First-principles data

Formula  Symmetry  Functional  Result
magnesium scandium oxide Mg2ScO3  Immm, orthorhombic  r²SCAN with the coupling to phonons  Sommerfeld constant from r2SCAN with any spin-orbit coupling correction included 3.31 mJ/(mol K²)
titanium vanadium oxide Ti2VO5  C2/c, monoclinic  r²SCAN+U  bulk modulus B 189 GPa